crystal; symmetry; case; method; remark; ⁶³Cu anisotropic hyperfine constant b (A∥ = a + 2b) [MHz]
bixbyite indium oxide; -; Cu on the In site (Cu_In), charge -1, spin 1/2, on the In site with 6 O at a mean 2.19 Å, about C2 symmetry, nucleus: Cu with 4 O at 1.99 to 2.17 Å, part of the defect and with the most spin; r2SCAN on HSE06 geometries; "transition-metal guests' couplings missed their lab check; the orbital term is left out, and may be large"; -254
4H-silicon carbide; P6_3mc; Cu on the Si site (Cu_Si), 4H polytype, charge 0, spin 3/2, on the hexagonal site of Si, about C3v symmetry, nucleus: Cu with 4 C at 2.01 to 2.02 Å, part of the defect and with the most spin; PBEsol on HSE06 geometries; "transition-metal guests' couplings missed their lab check; the orbital term is left out, and may be large"; -0.44
zinc oxide; -; defect pair of Cu on the Zn site and a vacant O site (Cu_Zn–Va_O), charge +2, spin 1/2, about Cs symmetry, nucleus: Cu with 3 O at 1.85 to 1.89 Å, part of the defect and with the most spin; HSE06 hybrid DFT; "transition-metal guests' couplings missed their lab check; the orbital term is left out, and may be large"; -273
gallium nitride; -; Cu on the Ga site (Cu_Ga), charge -1, spin 1/2, about Cs symmetry, nucleus: Cu with 4 N at 1.96 to 2.05 Å, part of the defect and with the most spin; HSE06 hybrid DFT; "transition-metal guests' couplings missed their lab check; the orbital term is left out, and may be large"; 279
low quartz (silica); -; defect pair of N on the O site and a Cu interstitial (N_O–Cu_i), charge +1, spin 1/2, about C1 symmetry, nucleus: Cu with 1 N at 1.82 Å and 3 O at 1.93 to 2.31 Å, part of the defect and with the most spin; r2SCAN on HSE06 geometries; "transition-metal guests' couplings missed their lab check; the orbital term is left out, and may be large"; 218
monoclinic zirconia; P2_1/c; Cu on the Zr site (Cu_Zr), charge -2, spin 1/2, about C1 symmetry, nucleus: Cu with 4 O at 1.91 to 2.10 Å, part of the defect and with the most spin; DD-PBE0 on HSE06 geometries; "transition-metal guests' couplings missed their lab check; the orbital term is left out, and may be large"; -279